- BaCd2CuO4 (Amm2): PBEsol+SOC (remark: doubtful: it includes the strain energy of another functional's geometry) enthalpy of mixing ΔH$_{mix}$ from the Cmmm end members BaCu$_3$O$_4$ and BaCd$_3$O$_4$ 63.81 meV atom⁻¹
- SrHgC2O6 (R-3): MACE-MPA-0 (machine-learned potential) lowest optical phonon frequency at Γ (imaginary shown as negative) 44.14 cm⁻¹